Calculated properties

| formula | symmetry | theory | remark | ρ [g cm⁻³] |
|---|---|---|---|---|
| BaCaBiSbO6 | P222, orthorhombic | DFT-r2SCAN | - | 6.75 |
| K2ZnCl4 | Pnma, orthorhombic | r2SCAN+rVV10 | - | 2.47 |
| InSn4S5 | I4/m, tetragonal | DFT-r2SCAN | - | 5.15 |
| Ga2Mo3O12 | Pbcn, orthorhombic | DFT-r2SCAN | - | 3.79 |
| BaSrCrSnO6 | F-43m | r2SCAN+U | - | 6.45 |
| BaTeS2O8 | C2/m, monoclinic | DFT-r2SCAN | - | 4.29 |
| La2NiRu | P2_1/m, monoclinic | DFT-r2SCAN | - | 7.85 |
| Ti6RuRh5 | Immm, orthorhombic | DFT-r2SCAN | elastically unstable | 8.49 |
| Ba2CrTiSe6 | P-3m1, trigonal | r2SCAN+rVV10 | - | 5.58 |
| Cu6GaO8Cl | Fm-3m, cubic | DFT-r2SCAN | - | 5.65 |
| Fe5Co | P-3m1, trigonal | DFT-r2SCAN | - | 8.11 |
| NaMo2(PO4)3 | C2, monoclinic | r2SCAN+U | - | 3.44 |
| Na2ZnP2O7 | P4_2/mnm, tetragonal | DFT-r2SCAN | - | 3.11 |
| h-W2N3 | - | r2SCAN+rVV10 | - | 12.2 |
| Bi5V2O12 | C2, monoclinic | r2SCAN+U | - | 8.26 |
| CuPdF5 | Immm | DFT-r2SCAN | - | 4.82 |
| Ti3Ir2Zn | P-3m1, trigonal | DFT-r2SCAN | elastically unstable | 10.8 |
| Ba6Sr2Ni | Fm-3m | DFT-r2SCAN | - | 3.40 |
| KLiNd2Mo4O16 | C2/c, monoclinic | DFT-r2SCAN | - | 4.85 |
| YbGa4 | C2/m, monoclinic | DFT-r2SCAN | - | 7.76 |
| Ti2Mn2RuIrSi2 | P-4m2 | DFT-r2SCAN | - | 9.11 |
| La4NiRh | P2_1/m, monoclinic | DFT-r2SCAN | - | 6.90 |
| BaLaMnSnO6 | Cm, monoclinic | r2SCAN+U | - | 6.81 |
| ScNi2In2 | P4/nmm | DFT-r2SCAN | elastically unstable | 7.19 |